Q: What does r2SCAN+U give for CuTaO3 (C2/m)?
A: The bulk modulus is 79 GPa.

Task: estimate the r2SCAN+U result for Ac2Cu2O5 (Pbam).
Answer: volume 13 Å³ per atom

Task: estimate the GGA-PBEsol result for MgAlTi6N8 (#225).
Answer: bulk modulus 279 GPa

Task: estimate the r2SCAN+rVV10 result for ZrTi2Nb4In (#99).
Answer: largest atomic moment 0.68 μB, magnetisation 0.00 T, size of the spin polarisation at Fermi level 0.00 % and lead of parallel spins over the best other order -13 meV per magnetic atom

Task: estimate the r2SCAN+rVV10 result for CaBeI4 (Pnma).
Answer: energy of formation -1.2 eV per atom

Q: What does GGA-PBEsol give for YSc2O4 (#63)?
A: The shear modulus is 100 GPa and the Young's modulus is 254 GPa.

Task: estimate the HSE result for CaMnNCl (#59).
Answer: computed least direct gap 2.13 eV

Q: What does r²SCAN give for ScSbO4 (#13)?
A: The volume is 12 Å³ per atom.

Q: What does r2SCAN+D4 give for the (10-10) surface of Ti3Se4 (P63/m)?
A: The surface energy is 0.7 J/m².

Q: What does r2SCAN+rVV10 give for GeIr2S3 (#4)?
A: The volume is 16 Å³ per atom.

Task: estimate the r²SCAN result for KNaCu6S4 (#166).
Answer: density 3.53 g/cm³, energy above competing phases 30 meV/atom and cohesive energy 3.63 eV/atom

Task: estimate the r2SCAN+rVV10 result for Na2SnSCl2 (#44).
Answer: volume 23 Å³ per atom